Calculated properties

- V2Ni in P-3m1: DFT (r2SCAN) (remark: without LO-TO splitting) top zone-centre optical mode 289 cm⁻¹
- In-Au-Bi compound InAu2Bi in Pm, monoclinic, at 4 GPa: DFT (PBEsol) (remark: without LO-TO splitting) top zone-centre optical mode 136 cm⁻¹